{"formula": "methylated amorphous SiO2 (a model of SiOCH), with 2.8 Si-CH3 and 1.4 OH per nm²", "case": "reaction O-H* + SiMe3Cl → O-SiMe3* + HCl (SiMe3Cl = chlorotrimethylsilane), 1.45 nm² cell, gas at 10 Pa", "xc": "transition-state theory on rev-vdW-DF2//r2SCAN+rVV10", "remark": "not checked against measurements; one patch of a glass that a learned potential made; the slab may have a lower form", "Arrhenius activation energy of the gaseous product's desorption step, 250 °C [eV]": 0.24, "base-10 logarithm of the product desorption rate constant in s⁻¹ at 250 °C": 12.6}
{"formula": "ligand exchange [Ba(H₂O)₉]²⁺ + C₃H₂O₄²⁻ ⇄ [Ba(C₃H₂O₄)(H₂O)₆]⁰ + 3 H₂O in aqueous medium", "case": "ligand, in any protonation state: malonate", "xc": "PBE0-D3(BJ)/SMD//B3LYP-D4 with 12 explicit outer waters", "remark": "the same calculation in ωB97M-V/SMD missed its lab check; the method's mean absolute error on like measurements is 2.2 log units", "log₁₀ K_bind (25 °C)": 2.3}
{"formula": "fragmentation of the vapor-phase BBr₃(py) complex on electron capture into a BBr₃⁻ ion and a pyridine molecule", "case": "py: pyridine", "xc": "r2SCAN-D4//ωB97X-D3(BJ)", "remark": "not checked against measurements", "thermochemical threshold Eth(0 K) [eV]": 0.16}
{"formula": "polar orthorhombic (Pca21) Hf0.5Zr0.5O2 with Ce on 6.25% of the cation sites", "case": "(111) film at +1% biaxial strain, one quasi-random Hf15Zr15Ce2O64 cell", "xc": "DFT (LDA)", "remark": "not checked against measurements", "average clamped static dielectric constant": 25.0, "εzz^S (static, z along the film normal)": 24.4, "tr(ε∞)/3": 5.50, "clamped static relative permittivity along a (long axis)": 21.8, "clamped static relative permittivity along b": 27.3, "low-frequency dielectric constant along [001], the polar axis, at constant strain": 26.0}
{"formula": "thermal ALD of WSi₂ on Si-terminated tetragonal WSi₂(112) using W(CH₃)₆ and then SiH₃N(CH₃)₂", "case": "doses: 10 Pa for 2 s then 100 Pa for 10 s, with 5 s purges", "xc": "a mean-field microkinetic model on optB88-vdW//rev-vdW-DF2 (worse than guessing on published processes)", "remark": "this model missed its lab check; growth from the precursor alone may be false; the model has no sink for the precursor's carbon, so any that stays limits growth; saturation is unsure, as dense layers rebuild the surface; self-limited growth, with solid C favoured; the precursor alone deposits more if its residues can form a compound", "net number of Si atoms deposited per unit area per cycle at 300 °C [atoms/nm²]": 0.53, "net number of W atoms deposited per unit area per cycle at 300 °C [atoms/nm²]": 0.27, "net number of Si atoms deposited per unit area per cycle at 400 °C [atoms/nm²]": 1.8, "net number of W atoms deposited per unit area per cycle at 400 °C [atoms/nm²]": 0.91}
{"formula": "V_O in a-In-Ga-Zn-O (In:Ga:Zn = 1:1:2)", "case": "independent structural model 4 with 162 atoms", "xc": "DFT-r2SCAN", "remark": "a learned potential made the glass; not checked against measurements; the RPA puts such levels lower in energy", "depth of the thermodynamic transition level ε(+2/0) below the CBM, using the most stable site for each charge [eV]": -0.09}
{"formula": "gas-phase reaction ZnMe2(PMe3) → ZnMe2 + PMe3", "xc": "r2SCAN-D4//PBE0-D3(BJ)", "remark": "not checked against measurements", "ΔH_diss(298 K) of the bond [kJ/mol]": 30.3}
{"formula": "amorphous Ta₂O₅ with 4.7 OH/nm²", "case": "reaction [C6H6N]* + MoCl5 → Cl* + [C6H6N]MoCl4 at a full inhibitor layer of aniline (bound by aniline + OH* → C6H6N* + H2O; 3.9 per nm²), less one molecule per cell,, in-plane cell area 1.27 nm²", "xc": "rev-vdW-DF2//r2SCAN+rVV10", "remark": "not checked against measurements; an unconfirmed saddle; one patch of a glass that a learned potential made; the slab has a lower form", "transition-state energy referenced to the reactants at infinite separation [eV]": -0.11}
{"formula": "amorphous Al₂O₃ with 7.2 OH/nm²", "case": "reaction [C2H3O2]* + WF6 → F* + [C2H3O2]WF5* at a full inhibitor layer of acetic acid (bound by AcOH + OH* → C2H3O2* + H2O; 5.4 per nm²), in-plane cell area 1.11 nm²", "xc": "ωB97M-V//r2SCAN+rVV10", "remark": "not checked against measurements; one patch of a glass that a learned potential made; other bonds change too; the reference layer relaxed to a lower form; the slab has a lower form", "reaction energy to the adsorbed products, relative to the separated reactants [eV]": 0.10}
{"formula": "gas-phase ion-pair formation e⁻ + MoCl4(OEt) → MoCl3(OEt)⁺ + Cl⁻ + e⁻", "xc": "r2SCAN-D4//ωB97X-D3(BJ)", "remark": "not checked against measurements", "thermochemical threshold Eth(0 K) [eV]": 6.78}
{"formula": "ZnF₂(110) facet", "case": "reaction Zn* + 2 F* + SiBr4(g) → Zn vacancy + ZnFBr(g) + SiFBr3(g) at a top Zn atom (originally bonded to 5 F), 1.65 nm² slab cell", "xc": "ωB97M-V//r2SCAN+rVV10", "remark": "r2SCAN+rVV10 missed its lab check on which materials etch", "ΔE_overall per atom removed [eV]": 2.45}
{"formula": "amorphous indium zinc oxide with an atomic In:Zn ratio of 2:1", "case": "O atom (bonded to 3 In and 1 Zn; 2.18 Å from the defect) at interstitial H (charge -1; as a hydroxyl; nearest metals Zn at 2.6 Å, In at 2.7 Å, In at 2.8 Å, Zn at 2.9 Å and In at 3.1 Å)", "xc": "LAK on r2SCAN geometries", "remark": "such values missed their lab check; a learned potential made the glass; it may ionize in a larger cell; metals trap two of the electrons, and in HSE06 such forms are almost never as stable as charge +1", "nuclear quadrupole coupling constant C_Q of ¹⁷O [MHz]": 3.63}
{"formula": "H interstitial in amorphous In-Ga-O (In:Ga = 2:1)", "case": "independent structural model 8 with 180 atoms", "xc": "HSE06 (relaxed in HSE06) + transition-state theory with r2SCAN prefactors", "remark": "a learned potential made the glass; the activation energy is too high, to judge by measurements", "log10(D [cm²/s]) (q = +1, T = 100 °C)": -19.4, "log10(D [cm²/s]) (q = +1, T = 200 °C)": -15.6, "log10(D [cm²/s]) (q = +1, T = 300 °C)": -13.1, "log10(D [cm²/s]) (q = +1, T = 400 °C)": -11.3}
{"formula": "gas-phase reaction Sc(iBu)3 → ScH(iBu)2 + Me2C=CH2", "xc": "CCSD(T)//PBE0-D3(BJ)", "remark": "not checked against measurements", "ΔH(298 K) of reaction [kJ/mol]": 107.3}
{"formula": "monoclinic gallium(III) oxide", "case": "silicon–oxygen defect pair (Si(Ga)–Oᵢ), charge 0, spin 1/2, on the Ga site with 4 O at a mean 1.84 Å, about C1 symmetry, nucleus: Ga with 6 O at 1.92 to 2.09 Å, 3.38 Å from the atom with the most spin", "xc": "r2SCAN on HSE06 geometries", "remark": "this charge is never the stable one; the isotropic part lacks core polarization; in a test radical the isotropic part was over 25% off the all-electron value", "Fermi contact term for ⁶⁹Ga [MHz]": -26.3, "b(⁶⁹Ga) (axial hf term, A∥ = a + 2b) [MHz]": 0.90}
{"formula": "aqueous germanium–germanium bond oxidation in the GeH₂(GeH₃)–GeH₃ cluster model of Ge with peracetic acid as the oxidant", "case": "oxidation by a one-step mechanism, 1 mol dm⁻³ etchant, 3 explicit water molecules added", "xc": "ωB97M-V/SMD//B3LYP-D4", "remark": "this method missed its lab check; probably too high, as this functional overestimates saddles with a long O-O bond", "Gibbs energy of the transition state relative to the separated reactants (2 Ge-O bonds form, Ge-Ge breaks and O-O breaks, 25 °C) [kJ/mol]": 156.9}
{"formula": "a-InGaZnO₄ obtained at a quenching rate of 3 K ps⁻¹", "case": "O atom (bonded to 1 In, 1 Ga and 2 Zn; 2.74 Å from the defect) at an O vacancy holding one H (charge +1; as H on metal; the missing O was bonded to 2 Ga and 1 Zn; nearest metals Ga at 1.8 Å, Ga at 2.0 Å, Zn at 2.7 Å, Zn at 2.9 Å and Zn at 3.2 Å)", "xc": "HSE06 on r2SCAN geometries", "remark": "such values missed their lab check; a learned potential made the glass; the sign means little, as η is near 1", "nuclear quadrupole coupling constant C_Q of ¹⁷O [MHz]": 2.58}
{"formula": "thermal TaSi₂ ALD with the tantalum precursor Ta((CH₃)₃CN)(N(CH₃)₂)3 pulsed before the co-reactant SiH₄ on silicon-terminated TaSi₂(10-12)", "case": "doses: 10 Pa for 2 s then 100 Pa for 10 s, with 5 s purges", "xc": "a mean-field microkinetic model on RPBE//rev-vdW-DF2 (worse than guessing on published processes)", "remark": "this model missed its lab check; growth from the precursor alone may be false; the model has no sink for the precursor's carbon, so any that stays limits growth; saturation is unsure, as dense layers rebuild the surface; no growth of TaSi2; that may be false, as this functional puts deposition too far uphill", "net number of Si atoms deposited per unit area per cycle at 400 °C [atoms/nm²]": 0.00, "net number of Ta atoms deposited per unit area per cycle at 400 °C [atoms/nm²]": 0.00}
{"formula": "Σ13 (320)[001] symmetric tilt grain boundary in rock-salt TiN", "xc": "PBEsol + Landauer transport", "remark": "the same calculation in r2SCAN missed its lab check on pure metals' clean boundaries", "resistance–area product (RA) [fΩ m²]": 1.03, "mean electron reflection probability [%]": 56.2, "area-normalised Landauer conductance, G/A [×10¹⁵ S/m²]": 0.5452}
{"formula": "reactant-side complex (MoO₂Br₂ + Si(OSiH₃)₃ → MoO₂Br + SiBr(OSiH₃)₃, gas phase)", "case": "doublet; second reactant: a molecular model of an E′ centre, which is a threefold Si with an unpaired electron; surface modeled: silica", "xc": "ωB97X-D3(BJ)", "molar entropy at 298 K and 1 bar referenced to the isolated reactants [J/(mol K)]": -215.0, "d(Mo–O) of the additional bond between the reactants [Å]": 2.54, "Mayer bond order (MBO) of the additional Mo–O bond linking the reactants": 0.15, "sum of Hirshfeld atomic charges Σq over the fragment from reactant 1 [e]": 0.06, "sum of atomic spin populations over the first reactant": 0.02}
{"formula": "vacancy-compensated Ca-doped Hf₀.₂₅Zr₀.₇₅O₂ (monoclinic, P21/c) with 3.12% Ca on cation sites and 1.56% vacancies on O sites", "case": "fully relaxed, single Zr₂₄Hf₇CaO₆₃ SQS", "xc": "r2SCAN+rVV10", "volumetric mass density [g/cm3]": 6.641, "effective IR-active phonon frequency [cm⁻¹]": 346}
{"formula": "bare Ru(0001)", "case": "Cl atom (bonded to 3 Ru of the surface) of the adsorbed product of the step MoOCl4 → MoOCl3* + Cl*, coverage 0.99 per nm²", "xc": "RPBE ΔSCF on r2SCAN+rVV10 geometries", "remark": "its lab check passed, but had no case like this; the product may have lower forms", "Cl 2p3/2 core-electron binding energy (CEBE) from EF on a scale anchored to one measured line [eV]": 198.88}
{"formula": "amorphous 2:1:3 indium-gallium-zinc oxide", "case": "O atom (bonded to 1 In, 1 Ga and 2 Zn; 3.90 Å from the defect) at interstitial H (charge -1; as a hydroxyl; nearest metals In at 2.5 Å, Zn at 2.7 Å, In at 2.8 Å, In at 2.8 Å and In at 3.1 Å)", "xc": "DFT-r2SCAN", "remark": "such values missed their lab check; a learned potential made the glass; it may ionize in a larger cell; metals trap two of the electrons, and in HSE06 such forms are almost never as stable as charge +1; includes a lasting rearrangement of the glass", "nuclear quadrupole coupling constant C_Q of ¹⁷O [MHz]": 4.45, "ηQ": 0.34}
{"formula": "gas-phase dissociative electron attachment e⁻ + SiMe3(OEt) → SiMe2(OEt)⁻ + CH3", "xc": "r2SCAN-D4//ωB97X-D3(BJ)", "remark": "not checked against measurements", "thermochemical threshold Eth(0 K) [eV]": 2.86}
{"formula": "surface reaction CH₃C(CH₃)N_ads → CH₃C(CH₂)N_ads + H_ads on single-crystal Mo(110)", "xc": "optB88-vdW//rev-vdW-DF2", "remark": "the same calculation in rev-vdW-DF2 missed its lab check", "forward barrier Ea,fwd, referenced to the adsorbed reactant [eV]": 0.62}
{"formula": "wurtzite GaN", "sg": "P63mc", "case": "Si on Ga's site next to a vacancy of N, net spin 1 μB at charge +1 and 0 μB at charge 0", "xc": "DFT-HSE06", "remark": "the pair isn't bound at some charges; such barriers missed their lab check, and real ones can be far lower", "classical electron capture barrier at charge +1 from the configuration coordinate diagram [eV]": 0.08, "non-radiative electron-capture barrier by Marcus theory, starting from charge state +1 [eV]": 0.06, "hole capture barrier Eb (classical, CCD, initial charge state q = 0) [eV]": 1.47, "Marcus barrier for hole capture in charge state 0 [eV]": 1.10}
{"formula": "the reaction MoONCl* + H* → MoON* + HCl* on Mo/N-terminated β-Mo2N(001)", "xc": "rev-vdW-DF2", "remark": "this method missed its lab check; only an estimate, as no saddle converged", "activation barrier from reactants adsorbed at infinite separation [eV]": 2.54}
{"formula": "CuAu-I GaAlAs₂", "case": "germanium on the gallium site, alloy with ordered site occupancies", "xc": "DD-RSH-CAM", "remark": "not converged with the cell's size; a lower state may be missing; a charge may not be stable; this method missed its lab check on levels", "E_ZPL (hole capture, initial charge 0) [eV]": 1.75, "relaxation energy E_rel (hole capture, initial charge 0) [eV]": 0.22, "avg. phonon energy (h⁺ capture at q = 0) [meV]": 28, "lower-bound Huang-Rhys factor for capture of a hole by the defect with charge 0": 7.8, "classical barrier ΔEb for non-radiative hole capture in the 0 charge state [eV]": 2.70, "free-to-bound emission peak (radiative hole capture, initial q = 0) [eV]": 1.53}
{"formula": "amorphous SiOₓ with x = 1.75 (modelled as Si40O70)", "case": "reaction Si-O + HF → Si-F + H-O of one molecule with one Si-O bond, at one 1.63 Å bond picked for a low transition state, with the attacked Si bonded to 4 O, and the leaving O to 2 Si at an angle of 119° to the bond", "xc": "transition-state theory on r2SCAN+rVV10", "remark": "not checked against measurements; the glass is a bond-switching model; the attacked bond doesn't fully break; no tunnelling or back reaction", "log₁₀ A (pre-exponential factor A in s⁻¹, with zero-point correction, 900 °C)": 12.9}
{"formula": "reactant complex of the gas-phase oxidative addition Pt(CH3)2(cod) + HCl → PtH(CH3)2(cod)Cl", "case": "singlet; cod: 1,5-cyclooctadiene", "xc": "PBE0-D3(BJ)//ωB97X-D3(BJ)", "remark": "not checked against measurements", "ΔH_298 with respect to the isolated reactants [kJ/mol]": -31.9}
{"formula": "ZrO₂:(Nb,N) in the polar Pca2₁ phase, 12.5% cation-site Nb and 6.25% anion-site N", "case": "fully relaxed, single Zr₂₈Nb₄O₆₀N₄ SQS", "xc": "DFT-HSE06", "remark": "not checked against measurements", "cell length a [Å]": 5.258, "b-axis lattice constant [Å]": 5.033, "lattice constant c [Å]": 5.071}
{"formula": "atomic H adsorbed on Ni/Si-terminated NiSi(111) precovered with 1.3 (Cp) per nm²", "case": "1.54 nm² cell", "xc": "r2SCAN+rVV10//rev-vdW-DF2", "remark": "the same calculation in rev-vdW-DF2 missed its lab check on clean surfaces; the clean surface's cell may differ in width", "E_ads − E_ads(clean surface), positive if weaker [eV]": -0.01}